DFT results

At the r²SCAN+SOC level, tetragonal Zr-Ru-Ir compound ZrRuIr2 in P4/mmm, No. 123 shows a N(E) within ~0.2 eV of EF of 0.993 states/eV per atom.
At the EAM (force field) level, monoclinic Fe-Co-Pd-Au compound Fe2Co2Pd5Au3 in Cm, No. 8 shows a B0 of 185 GPa.
According to r2SCAN meta-GGA, La2FeRhO6 in R-3 has a calculated bandgap energy of 0.93 eV.
According to OFR2, TiIr in P4/mmm (-1.6% uniaxial strain along [001]) has a N(E) within ~0.2 eV of EF of 0.932 states/eV per atom, a mean magnitude of the group velocity on the Fermi surface of 4.218 10⁵ m/s and a tension-positive uniaxial stress of -3.424 GPa.
At the HSE06 hybrid DFT level, trigonal Ga4B2P5Sb in P3m1, No. 156 shows a calculated bandgap energy of 0.00 eV.
At the DFT (PBEsol) level, tetragonal Au-Al compound Au3Al in I4/mcm, No. 140 shows a density of 15.52 g/cm3, a mean nearest-neighbour distance of 2.651 Å, a lattice parameter along the a axis of 5.507 Å, a unit cell dimension c of 8.717 Å and an average of the 12 shortest interatomic distances from the Au site of 2.889 Å.
According to r2SCAN meta-GGA, rhombohedral ordered Sn0.6Si0.4 in R-3m, No. 166 has a volume per atom of 28.7 Å^3/atom.
At the PET-OMAD-S (machine-learned potential) level, tetragonal ordered TiPdCuGa0.5Al0.25In0.25 in I-42m, No. 121 shows a C44 of 77.65 GPa and an isotropic Poisson ratio (VRH) of 0.372.
According to BEEF-vdW, hexagonal manganese germanide Mn2Ge in P6_3/mmc, No. 194 (opposite spins on successive (11-20) layers) has a N(E) within ~0.4 eV of EF of 0.905 states/eV per atom, a highest spin moment of any atom of 2.734 Bohr magnetons and an energy referenced to the solution from a ferromagnetic initial guess of -0.66 meV per Mn atom.
According to MS2, rhombohedral ordered ZrSi1.5Ge1.5C in R3m, No. 160 (remark: doubtful: it includes the strain energy of another functional's geometry) has an enthalpy of formation of 0.24 eV per atom.
According to DFT-LDA, tetragonal palladium lead antimonide Pd5PbSb in P4/mmm, No. 123 has a volume per atom of 17.0 Å^3/atom.
According to optB88-vdW, AuSn4InSb4 in P2 (at 6 GPa) has a calculated bandgap energy of 0.00 eV.
According to PBEsol+DMFT, Co8TiMn3Ga4 in Pm-3m has a highest long-lived on-site d-electron moment in the paramagnetic (PM) phase of 3.295 Bohr magnetons and a largest instantaneous d-shell magnetic moment of 3.505 Bohr magnetons.
At the r2SCAN meta-GGA level, cubic Hg-Sn-Bi compound HgSnBi2 in Fm-3m, No. 225 shows a volume per atom of 28.8 Å^3/atom.
According to HSE12s, monoclinic C6H18Br2N2Pd in C2/m, No. 12 (constrained to the C6H18Cl2N2Pd lattice) has a calculated minimum direct band gap of 3.841 eV.
At the DFT (PBEsol) level, orthorhombic Y-Ni-Sn compound Y3Ni4Sn4 in Immm, No. 71 shows a lowest Γ-point phonon frequency excluding acoustic modes (imaginary reported as negative) of 56.89 cm⁻¹.